Calculated properties

Q: What does r2SCAN give for Mg₃Se₂S (Pm)?
A: The me* is 0.24 m_0.

Task: estimate the rev-vdW-DF2 result for NbVO₅ (P4/nmm) (-0.75% uniaxial strain along [100]) (remark: doubtful).
Answer: me* 1.52 m_0